First-principles data

DFT (LDA) predicts that delafossite CoPdO2 (+2% biaxial strain in the (0001) plane) (remark: doubtful) has a density of states within about 0.2 eV of the Fermi level of 0.184 states/eV per atom and a mean Fermi velocity of 4.605 10⁵ m/s. DFT (PBE) gives NbP (niobium monophosphide) in Fm-3m a density of states within about 0.2 eV of the Fermi level of 0.766 states/eV per atom, a shear modulus (Hill average) of 86.22 GPa, a Young's modulus (Hill average) of 221.7 GPa, an energy relative to the I41md structure of 397.0 meV/atom, a Poisson's ratio (Hill average) of 0.285 and a longitudinal speed of sound in a polycrystal of 6.741 km/s. WC gives delta-SnAu in P6_3/mmc (-4.5% biaxial strain in the (11-20) plane) a density of states within about 0.2 eV of the Fermi level of 0.365 states/eV per atom, an energy relative to the unstrained cell of 41.01 meV/atom and a mean in-plane stress, positive in tension of -6.459 GPa. DFT (PBE) gives ordered Si0.5Sn0.5 in Fm-3m a density of states within about 0.2 eV of the Fermi level of 0.546 states/eV per atom and a mean Fermi velocity of 12.64 10⁵ m/s. DFT (r2SCAN) predicts that Al8ZrLa in C2/m has a density of states within about 0.2 eV of the Fermi level of 0.510 states/eV per atom. DFT (PBEsol) predicts that HfZr2TaMo2 in Imm2 (+3% biaxial strain in the (001) plane) has a density of states within about 0.2 eV of the Fermi level of 1.099 states/eV per atom, an energy relative to the unstrained cell of 16.96 meV/atom and a mean in-plane stress, positive in tension of 4.579 GPa. revPBE gives Nb3CP2 in P-3m1 a density of states within about 0.2 eV of the Fermi level of 0.522 states/eV per atom. rev-vdW-DF2 gives WZrC2 in P-6m2 (+1.2% biaxial strain in the (0001) plane) a density of states within about 0.2 eV of the Fermi level of 0.654 states/eV per atom, a mean Fermi velocity of 2.990 10⁵ m/s, an energy relative to the unstrained cell of 6.095 meV/atom and a mean in-plane stress, positive in tension of 6.792 GPa. revPBE gives an ultrathin sheet of NiSe (nickel monoselenide) a density of states within about 0.2 eV of the Fermi level of 1.267 states/eV per atom. PW91 gives BiTl2K in Fm-3m a density of states within about 0.2 eV of the Fermi level of 0.133 states/eV per atom. DFT (PBE) predicts that Co3Ir4Ru in P2 (+4.5% shear strain between [001] and [010]) has a density of states within about 0.2 eV of the Fermi level of 1.378 states/eV per atom, a spin polarisation near the Fermi level of -1.66 % and a largest spin moment on one atom of 1.454 μB. DFT (r2SCAN) gives an ultrathin sheet of GaSbSe3 (+3% biaxial strain in its plane) (remark: doubtful) a density of states within about 0.2 eV of the Fermi level of 0.215 states/eV per atom.